interstitial fluorine near the interface between amorphous Al2O3 and the underlying amorphous InGaZn4O7, 3.7 Å into the amorphous Al2O3 from interface 1, bonded to 1 Al at charge +1, bonded to 2 Al at charge -1; HISS (remark: one site in one model; includes a wider rearrangement of the stack; involves a charge at which the stack's own anions bond to each other; the defect moves or rebonds away from this site; its depth differs with its charge; the same calculation in HSE06 missed its lab check); effective correlation energy U (charge 0) -0.83 eV
4H-SiC, V_Si-N_C pair, on the hexagonal site of C and the quasi-cubic site of Si, net spin 1 μB at charge -2 and 0 μB at charge -3; HSE06 hybrid DFT (remark: such values missed their lab check); emission width at 0 K (hole capture at charge -3) 0.35 eV
glassy Ga2O3, O atom (of a hydroxyl; neighbours Ga at 1.83 Å (which has 4 O), Ga at 2.03 Å (6 O); H at 0.978 Å; 0.98 Å from the defect) at interstitial H (charge -1; as a hydroxyl; nearest metals Ga at 2.3 Å, Ga at 2.5 Å, Ga at 2.7 Å, Ga at 2.8 Å and Ga at 3.0 Å); HSE06 ΔSCF on r²SCAN geometries (remark: a learned potential made the glass; metals trap two of the electrons; includes a lasting rearrangement of the glass; without the cell's charged background, about 0.2 eV higher per unit of positive charge); core-level O 1s binding-energy shift (relative to its element's mean in the defect-free film) 0.96 eV
hexagonal La2O3 [P-3m1], Ge on La's site next to interstitial H, charge +2, atom: O with 1 H at 0.98 Å, 5 La at 2.55 to 2.86 Å and 1 O at 2.80 Å, 1.0 Å from the defect; PBEsol ΔSCF on r²SCAN geometries (remark: such values missed their lab check); core-level O 1s binding-energy shift (relative to the same site in the perfect crystal) 2.38 eV; core-level O 1s binding-energy shift (relative to the mean over O's sites in the perfect crystal) 2.12 eV
diffusion of the pair of substitutional P and a vacancy on Si sites along the Σ5 (310)[001] symmetric tilt grain boundary in fluorite NiSi2; r2SCAN meta-GGA (remark: not checked against measurements); segregation energy from the same defect in bulk NiSi2 (negative if bound) -0.75 eV
a-InZnO (In:Zn = 5:1), In atom (bonded to 4 O; to 5 O without the defect; 3.39 Å from the defect) at an O vacancy (charge +2; the missing O was bonded to 2 In and 1 Zn; nearest metals Zn at 2.1 Å, In at 2.5 Å, In at 2.5 Å, Zn at 2.6 Å and In at 3.4 Å); LAK on r²SCAN geometries (remark: such values missed their lab check, which had only other elements; a learned potential made the glass; the sign means little, as η is near 1); quadrupole coupling C_Q of ¹¹⁵In 152 MHz
amorphous TiSi2O6, one NH3 molecule, at one cell's bottleneck, in a ring of 5 Ti, 7 Si and 12 O atoms, centred 1.95 Å from the nearest atom of the undisturbed glass, closest contact H to O 2.20 Å; r²SCAN+rVV10 (remark: a learned potential made the glass; a lower path may be missing); length of the hop over the barrier 2.2 Å; largest net move of an atom of the glass in the hop over the barrier 0.8 Å; barrier of that single hop from its shallower side (at coarser settings) 0.58 eV; barrier of that single hop from its deeper side (at coarser settings) 1.05 eV
cubic Sc2O3, V_Sc-V_O pair, charge -3, on the Sc site with 6 O at 2.12 Å; r2SCAN meta-GGA (remark: such values missed their lab check); initial-state O 1s binding-energy shift from the perfect crystal (mean over 2 atoms 2.4 Å from the defect's centre) -1.29 eV; initial-state O 1s binding-energy shift from the perfect crystal (mean over 2 atoms 2.8 Å from the defect's centre) -1.31 eV; initial-state O 1s binding-energy shift from the perfect crystal (one atom 3.2 Å from the defect's centre) -0.54 eV; initial-state O 1s binding-energy shift from the perfect crystal (one atom 3.3 Å from the defect's centre) -0.64 eV; initial-state O 1s binding-energy shift from the perfect crystal (one atom 3.4 Å from the defect's centre, the lower in value of 2 sorts there) -1.31 eV; initial-state O 1s binding-energy shift from the perfect crystal (one atom 3.4 Å from the defect's centre, the higher in value of 2 sorts there) -0.60 eV
tetragonal rutile SnO2, Ca_Sn center, charge 0, spin 1, about C2v symmetry, nucleus: Sn with 6 O at 2.04 to 2.07 Å, 4.73 Å from the atom with the most spin, mean of 4 alike; HSE06 hybrid DFT (remark: the isotropic part lacks core polarization); principal ¹¹⁹Sn hyperfine value (smallest in size) 6.99 MHz; principal ¹¹⁹Sn hyperfine value (middle in size) 8.45 MHz; principal ¹¹⁹Sn hyperfine value (largest in size) 8.54 MHz
adsorbate-free Pt (111) facet, surface Pt atom (bonded to 9 Pt, and to O of the adsorbate; level with the adsorbate-free surface's top heavy atom) beside intact adsorbed EtOH, coverage 0.94 per nm²; r²SCAN ΔSCF on r²SCAN+rVV10 geometries; core-level Pt 4f7/2 binding energy (from the Fermi level, calibrated to one measured line) 70.95 eV; core-level Pt 4f7/2 binding-energy shift (relative to the substrate's own line) -0.11 eV; initial-state part of the Pt 4f7/2 shift (relative to the substrate's own line) -0.07 eV; final-state (screening) part of the Pt 4f7/2 shift (relative to the substrate's own line) -0.04 eV
breaking of the Hf-O bond in a cluster model of HfO2, HfF3-OHf(OH)3, by aqueous H2O2 along a pathway that preserves the latter's O-O bond, 3 further explicit waters, etchant at 1 mol/L, a path on which the metal first binds the new group; ωB97M-V/C-PCM//B3LYP-D4 (remark: this method missed its lab check; the change with temperature is unreliable; the metal has fewer neighbors than in many solids, so may react far more easily than its film; the metal may hold too few waters; ωB97M-V's barriers on metals are below measured ones; forms with a further bridge, which can be much lower, were left out); log10 of the Eyring rate per bond in s⁻¹ (80 °C, 1 mol/L of etchant) 2.4
polar orthorhombic HfO2 [Pca2_1, #29], V_O-Mg_Hf pair, charge +1, spin 1/2, on the O site with 3 Hf at a mean 2.10 Å, about C1 symmetry, nucleus: O with 3 Hf at 2.09 to 2.12 Å, 2.62 Å from the atom with the most spin; r²SCAN on HSE06 geometries (remark: this charge is never the stable one; the electron may be partly the host's own); quadrupole coupling eQVzz/h of ¹⁷O 1.11 MHz; net spin on the atom (in its Voronoi cell) 0.038 electrons
Ge dangling bond (backed by three Ge) with added F near the interface of GeO2 on Ge(001) (model 2), 2.3 Å into the Ge from interface 1; HISS (remark: one site in one model; the site was built around H, so may be tight; a lower structure may be missing; not checked against measurements); binding energy (positive if bound) relative to a free F atom (charge 0 before and after) 4.75 eV; binding energy (positive if bound) relative to a free F atom (Fermi level at the VBM of Ge) 4.75 eV; binding energy (positive if bound) relative to a free F atom (Fermi level at mid-gap of Ge) 4.55 eV; binding energy (positive if bound) relative to a free F atom (Fermi level at the CBM of Ge) 4.08 eV
monoclinic ZrO2 [P2_1/c, #14], vanadium-on-Zr substitution, charge -2, spin 3/2, about C1 symmetry, nucleus: Zr with 7 O at 2.03 to 2.28 Å, 3.14 Å from the atom with the most spin; HSE06 hybrid DFT (remark: hardly checked against measurements for such a metal; the isotropic part lacks core polarization); axial ⁹¹Zr hyperfine coupling b (A∥ = a + 2b) -0.17 MHz
intermediate of the gas-phase ligand exchange TaBr5 + Al(N(CH3)2)3 → Ta(N(CH3)2)Br4 + Al(N(CH3)2)2Br, singlet, with both the old and the new bonds; PBE0-D3(BJ)//ωB97X-D3(BJ) (remark: not checked against measurements); enthalpy at 298 K relative to the separated reactants -138.0 kJ/mol
a-InZnO (In:Zn = 1:2), Zn atom (bonded to 4 O; to 5 O without the defect; 3.90 Å from the defect) at interstitial H (charge -1; as H on metal; nearest metals Zn at 1.6 Å, Zn at 1.8 Å, Zn at 2.5 Å, In at 2.9 Å and Zn at 3.3 Å); HSE06 on r²SCAN geometries (remark: such values missed their lab check; a learned potential made the glass; usually not the lowest form at this charge); quadrupole coupling C_Q of ⁶⁷Zn 18.7 MHz
the reaction CH3CH(CH3)OH* → CH3CH(CH3)O* + H* on Ru(0001) precovered with 1.3 PhEt per nm², 1.59 nm² cell, PhEt: ethylbenzene; RPBE//rev-vdW-DF2 (remark: the reactant is unbound in this method, so this means little); activation barrier from the adsorbed reactant 0.72 eV
cubic BAs [F-43m, #216], Cl_As center, charge +2, no free-carrier scattering; HSE06 (partly with r²SCAN force constants) + T-matrix and Boltzmann transport (remark: the same calculation in r2SCAN missed its lab check on dopants that give free carriers; from a small supercell, whose images affect the defect strongly; rough, as an atom is too loosely held to be harmonic); lattice thermal conductivity at 300 K (1e17 defects/cm³) 1580 W/(m K); lattice thermal conductivity at 300 K (1e18 defects/cm³) 1280 W/(m K); lattice thermal conductivity at 300 K (1e19 defects/cm³) 483 W/(m K); lattice thermal conductivity at 300 K (1e20 defects/cm³) 98.9 W/(m K)
wurtzite GaN [P6_3mc, #186], V_N-Mn_Ga pair, charge 0, spin 5/2, about Cs symmetry, nucleus: Ga with 4 N at 1.92 to 1.97 Å, 3.25 Å from the atom with the most spin, mean of 2 alike; DD-PBE0 on HSE06 geometries (remark: the isotropic part lacks core polarization); isotropic ⁶⁹Ga hyperfine coupling a 8.44 MHz; axial ⁶⁹Ga hyperfine coupling b (A∥ = a + 2b) 0.69 MHz
low-density non-crystalline InGaZnO4 (mass density 5.24 g/cm³), H atom (neighbours Zn at 1.72 Å (which has 3 O), In at 1.91 Å (3 O); nearest O at 2.70 and 2.79 Å) at an O vacancy holding one H (charge 0; as H on metal; the missing O was bonded to 1 In, 1 Ga and 1 Zn; nearest metals In at 1.5 Å, Ga at 1.8 Å, Zn at 2.2 Å, Zn at 3.4 Å and Zn at 3.5 Å); r2SCAN meta-GGA (remark: a learned potential made the glass; this form is never the stable one in HSE06); net s spin on the atom (in its PAW sphere) 0.089 electrons
a-InGaO (In:Ga = 1:5), Ga atom (bonded to 5 O at 1.91 to 2.05 Å), defect-free, quenched sample 3; HSE06 on r²SCAN geometries (remark: such values missed their lab check; a learned potential made the glass); quadrupole coupling C_Q of ⁷¹Ga 22.3 MHz
α-quartz SiO2(10-10) with 7.6 vicinal silanols per nm², after adsorbing 1.5 HF per nm², 1.31 nm² cell; r²SCAN+rVV10; mean Bader charge before the modification (surface Si bonded to 1 F of the added atoms) 3.35 e; mean Bader charge after the modification (surface Si bonded to 1 F of the added atoms) 3.37 e; mean length of the intact back bonds to O before the modification (surface Si bonded to 1 F of the added atoms) 1.620 Å; mean length of the intact back bonds to O after the modification (surface Si bonded to 1 F of the added atoms) 1.605 Å
H2 on I/Mo(110) at an I precoverage of 6.2 atoms/nm², 1.12 nm² cell; r²SCAN+rVV10//rev-vdW-DF2 (remark: the same calculation in rev-vdW-DF2 missed its lab check on clean surfaces); adsorption energy (negative if bound) -0.24 eV
o-Hf0.5Zr0.5O2(100)/a-SiO2 heterostructure, O atom (bonded to 1 Si at 1.58 Å and 1 Hf at 2.00 Å with an angle of 125°; 3.7 Å from the defect's centre; 0.7 Å into the amorphous SiO2 from the interface) at an O vacancy with added 2 F (charge 0; 0.7 Å into the orthorhombic Hf0.5Zr0.5O2 from the interface) in a stack; PBEsol ΔSCF on HSE06 geometries (remark: atoms' shifts narrowly missed their lab check; one small model of the interface; the alloy is an ordered stand-in; includes this model's interface dipole); core-level O 1s binding-energy shift (relative to the mean line inside the orthorhombic Hf0.5Zr0.5O2 without the defect) -0.37 eV; initial-state part of the O 1s shift (relative to the mean line inside the orthorhombic Hf0.5Zr0.5O2 without the defect) -1.21 eV; final-state (screening) part of the O 1s shift (relative to the mean line inside the orthorhombic Hf0.5Zr0.5O2 without the defect) 0.84 eV
single Pd adatom at a close-packed step of fcc Co(100); r²SCAN+rVV10 (remark: this method missed its lab check on metal adatoms); adsorption energy at the step's foot, from the free atom (negative if bound) -4.670 eV
on-surface decomposition of Al(N(CH3)2)3Br* to Al(N(CH3)2)3* and Br* on D0₂₃ ZrAl3(110) with Al termination; r²SCAN+rVV10//rev-vdW-DF2 (remark: this method puts whole depositions too far uphill); reaction energy (each species adsorbed separately) -0.53 eV
AlN(10-10) with one OH on each surface Al atom and one H on each surface N atom, Si atom (bonded to 4 Cl, and to 2 O of the surface) of intact adsorbed SiCl4, coverage 1.08 per nm²; r²SCAN on r²SCAN+rVV10 geometries (remark: the surface is metastable, as it has a lower form; at best metastable, as a reacted form is lower); Bader charge of Si (ground state) 2.96 e; Bader charge of Si (with the core hole, counting its charge) 2.33 e; adsorbate's gain of Bader electrons with the core hole (which overstates the charge transfer) 0.34
W/Ti(0001) (single adatom); transition-state theory on PBEsol (remark: the same calculation in r2SCAN+rVV10 missed its lab check on barriers; the program warned about an electronic state; functionals disagree on its spin; the prefactor is assumed, and may be tenfold off); rate per path of exchange with a surface atom (25 °C) 100 s⁻¹; rate per path of exchange with a surface atom (100 °C) 11000 s⁻¹; rate per path of exchange with a surface atom (250 °C) 2.4e+06 s⁻¹; rate per path of exchange with a surface atom (400 °C) 4.7e+07 s⁻¹
one Br guest atom on suspended monolayer graphene with a six-vacancy pore (one ring); r²SCAN+rVV10 (remark: r2SCAN+rVV10 missed the one such barrier measured; a lower site may be missing; the atom falls into the opening, which then holds it; a hop in from further out wasn't calculated; leaving the opening costs more); barrier to pass through the sheet from where it lands 0.00 eV
H-covered Ge(111) with one adatom bound to each topmost Ge, etch step (*Ge)SiCl3 + HCl(g) → *GeH + SiCl4(g) (HCl breaking the last Si-Ge back bond), 1.25 nm² cell; HSE06-D3(BJ)//r²SCAN+rVV10 (remark: its k-points omit Γ, so the gap may be too wide); lowest unoccupied level of the slab (after the step, with any gaseous product gone, relative to vacuum) -3.05 eV
periclase (MgO), B_Mg-B_Mg pair, charge +2, Ci symmetry; RPBE at r²SCAN's lattice; mean distance from B to 3 O neighbours (for the other of the defect's two B) 1.414 Å; mean distance from B to 3 O neighbours (for one of the defect's two B) 1.414 Å
amorphous In-Ga-Zn oxide (In:Ga:Zn = 2:1:3), Zn atom (bonded to 4 O; 3.94 Å from the defect) at an O vacancy holding one H (charge -1; as H on metal; the missing O was bonded to 2 In and 2 Zn; nearest metals Zn at 1.7 Å, In at 1.8 Å, Zn at 2.0 Å, In at 2.4 Å and In at 3.5 Å); LAK on r²SCAN geometries (remark: such values missed their lab check; a learned potential made the glass; it may ionize in a larger cell; metals trap two of the electrons, and in HSE06 such forms are almost never as stable as charge +1); quadrupole coupling C_Q of ⁶⁷Zn -20.1 MHz